Computed values

Crystal; Symmetry; Case; Functional; Remark; γ_surf [J/m^2]
Au4Si; C2221; (110) surface, 14.0 Å film; mBEEF; doubtful: it includes the strain energy of another functional's geometry; 0.8
UCu2Ge2; I4/mmm; (100) surface, 4.0 Å film; PBEsol+SOC; -; 1.6
PtCu3; R-3m; (11-20) surface, 5.3 Å film; PBEsol; -; 2.0
hexagonal Ti3Ir2Zn3(10-10) slab; P-62m; 6.0 Å thin film; r2SCAN+SOC; doubtful: it includes the strain energy of another functional's geometry; 2.4
orthorhombic ordered Hf0.5Zr0.5N(010) slab; Pmmn; 6.8 Å thin film; r2SCAN; -; 1.6
monoclinic Hg2Zn2S3Se(010) slab; Cm; 8.0 Å thin film; r2SCAN+SOC; doubtful: it includes the strain energy of another functional's geometry; 0.3
WCrB; Immm; (100) surface, 6.1 Å film; HISS; doubtful: it includes the strain energy of another functional's geometry; 4.5
Mg2NbIr; F-43m; (110) surface, 4.5 Å film; N12; doubtful: it includes the strain energy of another functional's geometry; 1.7